DFT results

According to DFT (r2SCAN), a nearest-neighbor Ca_La–H_i pair in rhombohedral AlLaO3 (space group #167) (charge state 0) has a net Bader charge of one oxygen atom located 2.8 Å from the centre of the defect of -1.57 e, a net Bader charge of one aluminum atom located 2.8 Å from the centre of the defect of 2.52 e, a net Bader charge of one oxygen atom located 2.9 Å from the centre of the defect of -1.56 e, an O Bader charge (mean of 2 atoms, 3.0 Å from defect centre) of -1.57 e, a net Bader charge of one oxygen atom located 3.2 Å from the centre of the defect of -1.56 e and a net Bader charge of one lanthanum atom located 3.2 Å from the centre of the defect of 2.14 e. At the DFT (r2SCAN) level, a Zn atom (neighbours O at 1.98, 1.99, 2.07 and 2.30 Å; H at 1.65 Å; nearest metal Zn at 2.61 Å; 1.65 Å from the defect) at interstitial H (charge -1; as H on metal; nearest metals Zn at 1.7 Å, Zn at 1.7 Å, Ga at 2.9 Å, Zn at 3.1 Å and Ga at 3.4 Å) in amorphous multicomponent oxide with In, Ga and Zn cations in a mole ratio of 1:3:6 (remark: such values missed their lab check; a learned potential made the glass; usually not the lowest form at this charge) shows a C_Q (e²qQ/h) of ⁶⁷Zn of -16.9 MHz and an EFG asymmetry parameter η of 0.73. At the LDA + Kubo-Greenwood on PBEsol geometries level, chemical (antisite) disorder in AlRu (space group #221) (LRO parameter S = 0.91 (S = 1 ordered, S = 0 random), ferromagnetic starting moments, static lattice, direction-averaged, two-current model with spin channels in parallel) (remark: not checked against measurements; spin mixing could raise it) shows a ρ0 of 45.3 uOhm cm. At the rev-vdW-DF2 level, Ti_3/m-HfO2(-111) (clean surface) (lowest-energy structure found, unreacted with the surface) (remark: the same calculation in r2SCAN+rVV10 missed its lab check; rests on an intact structure that is metastable against reacting with the surface) shows a cluster binding energy per atom vs. separated adatoms on the surface (positive = bound) of 1.09 eV and an energy to remove one atom from the cluster as an isolated adatom of 2.12 eV. According to RPBE//rev-vdW-DF2, the reaction Cu(acac)2* → Cu(acac)* + acac* on Al-terminated θ-CuAl2(001) precovered with 1.6 acac per nm² (1.83 nm² cell, acac: acetylacetonate) (remark: the surface itself rearranges; the layer rearranges into a higher form than its reference, and a lower one may exist; an adsorbed state may be short-lived; it may split as it lands; the saddle has no imaginary mode on a rigid slab; the saddle is mainly another motion than the bond's breaking; the top lies below the separated reactants or products) has an activation energy from the adsorbed reactant of -0.05 eV. According to r2SCAN on r2SCAN+rVV10 geometries, a C atom (bonded to O and Mo, and to O of the surface) of intact adsorbed Mo(CO)6 on bare β-Ga2O3(010) (coverage 0.73 per nm²) (remark: the surface is metastable, as it has a lower form; less sure, as electrons probably drifted into a level that the hole pulls down) has a net Bader charge of the core-ionized carbon atom, core-hole charge included of 0.35 e and a gain in QTAIM electron population of the adsorbate due to the core hole (exaggerates the charge transfer) of 0.80. According to HISS, O_i near the interfaces of HfO2 with a SiO2 interlayer on Si(001) (1.9 Å into the amorphous HfO2 from interface 2, the first interface of SiO2 with HfO2, bonded to 2 Hf + 1 O at charge 0, bonded to 3 Hf at charge -2) (remark: one site in one model; one charge is only metastable; the same calculation in HSE06 missed its lab check) has a defect level (0/-2) above EV of silicon of -1.27 eV. At the r2SCAN+rVV10 level, the etch step (*O)SiF3 + HF(g) → *OH + SiF4(g) (HF breaking the last Si-O back bond, with a neighbouring group of the surface as the proton's relay; once the site has reacted with 2 HF) on (10-10) face of α-quartz SiO2 carrying 7.6 vicinal silanol groups per nm² (in-plane cell area of 1.31 nm²) (remark: other bonds change too; the saddle covers only a later part of the step) shows a ZPE correction to the activation energy from the adsorbed state of 0.03 eV and a ZPE(TS) − ZPE(separated reactants) of 0.11 eV. At the r2SCAN+rVV10//rev-vdW-DF2 level, the reaction H2* → 2 H* on Ir(111) precovered with 2.5 Me-amd per nm² (1.61 nm² cell, Me-amd: N,N'-dimethylacetamidinate) (remark: the same calculation in rev-vdW-DF2 missed its lab check on clean surfaces' barriers; the saddle is mainly another motion than the bond's breaking) shows an activation energy from the adsorbed reactant of 0.20 eV, a reverse Ea relative to isolated adsorbed products of 1.33 eV and an ETS − E(gas-phase reactant) of 0.10 eV. According to r2SCAN+rVV10, the reaction HF(g) → F(surface) + 1/2 H2(g) on rearranged bare C54-TiSi2(001) carrying 23.0 adsorbed F per nm² (cell area 1.57 nm²) (remark: not checked against measurements; a rebuilt layer, which a real surface needn't reach; r2SCAN+rVV10's magnetism here may be an artefact) has a ΔEr averaged over coverage from 0 to this value of -1.50 eV. According to r2SCAN-D4//ωB97X-D3(BJ), the gas-phase dissociative electron attachment e⁻ + GeMe3(NiPr2) → GeMe3 + NiPr2⁻ (remark: not checked against measurements) has a thermodynamic energy threshold E_thr at 0 K of 2.13 eV. At the HISS + one-dimensional multiphonon theory with HSE06 coupling level, Sb on Zn's site in ZnTe (space group F-43m) (net spin 1 μB at charge +2 and 0 μB at charge +1) (remark: other routes probably dominate; such values missed their lab check badly, and real capture can be far faster) shows a direct multiphonon-emission cross section for valence-band hole capture at room temperature, q = +1 of 2.2e-19 cm². According to HSE06 ΔSCF on r2SCAN+rVV10 geometries, an O atom (in O3Ru; bonded to Ru, and to 2 Si of the surface) of reacted RuO4 (split into O2Ru (on Ge and Si), O (on Si) and O (on Ge and Si)) on Si0.5Ge0.5(100) slab with one Si-bound OH and one Ge-bound H per dimer, alternating between the two sides of the row (surface coverage 0.82 nm⁻²) (remark: its lab check passed, but had no case like this; one random arrangement of the alloy; other products may be lower) has an EB(O 1s) (adsorbate-free surface E_vac = 0, calibrated to one experimental line) of 536.32 eV. At the r2SCAN-D4/SMD//B3LYP-D4 level, the aqueous cleavage of the Si-H bond of Si(SiH3)3-H (a cluster model of silicon) by HF (4 further explicit waters, etchant at 1 mol/L, associative path) (remark: this method missed its lab check) shows a complexation free energy at 25 °C (reactant complex minus separated reactants) of 29.2 kJ/mol, a ΔG of the adduct intermediate with respect to the separate reactants at 25 °C of 82.0 kJ/mol, a free energy of the second transition state (Si–H bond breaking and hydrogen transfer) with respect to the isolated reactants at 25 °C of 79.6 kJ/mol and a product-complex free energy at 25 °C, referenced to the free reactants of -13.7 kJ/mol. According to DFT (r2SCAN), Ru at the Σ7 (321)[-111] symmetric tilt grain boundary in fcc Cu (substituting for Cu, 1.05 solute atoms per nm²) (remark: the functionals differ on the solute's moment) has a magnetic moment of the Ru solute of 0.67 Bohr magnetons. According to transition-state theory on r2SCAN+rVV10 with RPBE's prefactor, a lone Ta ad-atom on Fe(100) (remark: this method missed its lab check on barriers) has a Γ_hop per path in the easiest direction at 25 °C of 56 s⁻¹, a Γ_hop per path in the easiest direction at 100 °C of 6900 s⁻¹, a Γ_hop per path in the easiest direction at 250 °C of 1.7e+06 s⁻¹ and a Γ_hop per path in the easiest direction at 400 °C of 3.5e+07 s⁻¹. At the ωB97M-V//ωB97X-D3(BJ) level, the gas-phase oxidative addition Ru(tmm)(CO)2 + Cl2 → Ru(tmm)Cl2(CO)2 (tmm: trimethylenemethane) (remark: this method missed its lab check on transition metals' reaction enthalpies; a species has a lower, rearranged form) shows a H(products) − H(reactants) at 298 K of -186.4 kJ/mol, a reaction Gibbs free energy (T = 100 °C, p = 1 bar) of -128.6 kJ/mol, a reaction Gibbs free energy (T = 200 °C, p = 1 bar) of -112.8 kJ/mol, a reaction Gibbs free energy (T = 300 °C, p = 1 bar) of -97.2 kJ/mol and a reaction Gibbs free energy (T = 400 °C, p = 1 bar) of -81.6 kJ/mol. According to DD-r2SCAN, the point defect Ag_Zn in wurtzite OZn (energetically preferred configuration in each charge state) (remark: not checked against measurements) has a relaxation volume ΔV_rel of the 0 charge state of 6.9 Å^3, a formation energy sensitivity to equibiaxial tensile strain in the (001) plane for the defect with charge 0, ∂E_form/∂ε of -111 meV/% and a dE_f/dε (uniaxial stress ∥ [100], tensile ε > 0, q = 0) of -30 meV/%. At the HSE06 at r2SCAN's lattice level, Sc on Si's site next to interstitial O in 4H-SiC (space group P63mc) (4H polytype, charge 0, Cs symmetry, local vibrational mode: the highest of 2, mainly a stretch of C-O) shows a mode frequency (harmonic) of 1291 1/cm. At the r2SCAN with a full core hole level, an O atom (of a hydroxyl; neighbours Zn at 1.97 Å (which has 4 O), Zn at 2.01 Å (5 O), Zn at 2.05 Å (4 O); H at 0.980 Å; 0.98 Å from the defect) at interstitial H (charge +1; as a hydroxyl; nearest metals Zn at 2.3 Å, Zn at 2.4 Å, Ga at 2.5 Å, Zn at 2.5 Å and Zn at 2.6 Å) in amorphous oxide of Ga and Zn in the atomic ratio 1:2 (broadening = 1 eV, energy calibrated to expt. ZnO peak) (remark: not checked against measurements; a learned potential made the glass) shows an O K-edge XAS peak cross-section (1st of 2 peaks) of 1.47 Mb and an O K-edge XAS intensity at the top of peak 2 of 2 (as a cross section) of 0.50 Mb. According to DD-PBE0 on HSE06 geometries, a nearest-neighbor Si_Zr–Ta_Zr pair in monoclinic O2Zr (space group #14) (charge 0, spin 1/2, about C1 symmetry, nucleus: O with 3 Zr at 2.08 to 2.14 Å, 2.79 Å from the atom with the most spin) (remark: this charge is never the stable one) has a ¹⁷O isotropic hyperfine coupling constant of -45.8 MHz, an electron–nuclear dipolar coupling constant T for ¹⁷O (A∥ = A_iso + 2T) of -4.64 MHz, an eQV_zz/h at the ¹⁷O nucleus of 0.84 MHz and a net spin within the atom's Voronoi cell of 0.052 electrons. At the HSE06 on r2SCAN+rVV10 geometries level, NaCl-type SrO with 2 Ba substituted for Sr per 16 formula units (one quasi-random realization, no residual stress) (remark: not checked against measurements) shows a ΔE_mix vs. 0.875 SrO + 0.125 BaO, both rock salt of 26.1 meV per formula unit. According to DFT (r2SCAN), Al3Zr (space group #139) (D0₂₃ type, shear strain on (001) along [010], other five stress components kept at zero) has a strain along the plane normal under 1.4% shear of 0.0 %, a strain along the plane normal under 3.5% shear of 0.1 %, a strain along the plane normal under 7% shear of 0.3 %, a strain along the plane normal under 10.5% shear of 0.7 %, a strain along the plane normal under 14% shear of 1.1 % and a strain along the plane normal under 17.5% shear of 1.6 %. At the DFT (r2SCAN) level, La on Ti's site in amorphous Ti47N33O20 (mean over sites) (remark: a learned potential made the glass) shows a Bader charge on the La atom of 1.65 e, a Bader atomic volume of La of 16.9 Å^3, a magnetic moment on La of 0 Bohr magnetons and a distance between La and the closest atom of 2.33 angstrom.